First-principles data

Q: What does r2SCAN+D4 give for monoclinic WO2 [P21/c]?
A: The lattice constant a is 5.552 angstrom, the b is 4.904 angstrom, the c-axis lattice parameter is 5.662 angstrom and the unit cell parameter beta is 120.77 °.
In the lab, it shows a = 4.86, c = 2.77 Å (distorted rutile, rutile-type subcell of distorted structure, on the paper's own axes).

Q: What does RPBE give for defect chalcopyrite ZnGa2S4?
A: The lattice constant a is 5.466 angstrom and the c-axis lattice parameter is 10.641 angstrom.
Experiment gives ZnGa2S4 (I-4) a = 5.274, c = 10.44 Å (thiogallate).